formula & system & method & remark & transition-state energy (relative to the free gas and the empty glass) [eV] & activation barrier (from the molecule's lowest state beside the bond) [eV] \\
\hline
phosphosilicate glass (PSG) with P:Si = 1:8 (Si$_{32}$P$_{4}$O$_{74}$ model) & reaction Si-O + HBr → Si-Br + H-O of one molecule with one Si-O bond, single 1.63 Å bond picked for low TS energy, attacked Si 4-fold coordinated by O, leaving O 2-fold coordinated by Si, bond angle at that O 127° & rev-vdW-DF2 on r2SCAN+rVV10 geometries & barely checked against measurements; the glass is a bond-switching model; probably about 0.2 eV too low, to judge by coupled cluster on molecules & 0.61 & 0.84 \\